Calculated properties

| compound | system | functional | remark | result |
|---|---|---|---|---|
| amorphous InGaZnO4 (cooled at 270 K/ps) | O atom (bonded to 1 In, 1 Ga and 1 Zn; 3.48 Å from the defect) at an O vacancy holding one H (charge -1; as H on metal; the missing O was bonded to 2 In and 1 Ga; nearest metals Zn at 1.7 Å, In at 2.0 Å, In at 2.5 Å, Zn at 3.0 Å and Ga at 3.5 Å) | HSE06 on r²SCAN geometries | such values missed their lab check; a learned potential made the glass; it may ionize in a larger cell; metals trap two of the electrons, and in HSE06 such forms are almost never as stable as charge +1; the sign means little, as η is near 1 | C_Q(¹⁷O) 3.87 MHz |
| bare Ru(0001) | reaction HfI4 → HfI3* + I* at a full inhibitor layer of pyridine (bound by pyridine → pyridine*; 2.5 per nm²), 1.57 nm² cell | optB88-vdW//r²SCAN+rVV10 | not checked against measurements; from a constrained structure, not a true saddle; the inhibitors move aside, over an unknown barrier | ΔETS (vs. separated reactants) -1.68 eV; ETS(inhibited) − ETS(uninhibited), each at its best site 2.96 eV |
| amorphous SiO2 with 4.1 OH per nm² | band of the antisymmetric Si-O stretch of O bonded to two Si (one mode per cell) at the reacting site before the step O-SiHCl2* + H2O → O-SiHCl(OH)* + HCl (earlier: SiHCl3 binds at O-H and loses Cl as HCl), 1.5 nm² cell | r²SCAN+rVV10 | one small patch, and a learned potential made the glass | average interatomic distance in the bonds that stretch 1.612 Å; interatomic force constant along the bond axis, from the Cartesian Hessian 27.6 eV/Å²; relative weight of the specified vibration in the band 73 % |
| hydroxylated ZrO2(-111) in the monoclinic phase, with 4.5 bridging OH/nm² | reaction C3H9Si* + H2 → C3H10Si + H* at a full inhibitor layer of (dimethylamino)trimethylsilane (bound by SiMe3(NMe2) + H* → SiC3H9* + C2H7N; 3.0 per nm²), 1.33 nm² supercell | optB88-vdW//r²SCAN+rVV10 | r2SCAN+rVV10 missed its lab check on layers' densities and losses | activation barrier relative to the adsorbed state 2.20 eV; ΔETS (vs. separated reactants) 2.13 eV; E(adsorbed products) − E(separated reactants) 0.87 eV; reaction energy from the separated reactants to the separated products 1.67 eV; desorption energy of the gaseous by-product 0.80 eV |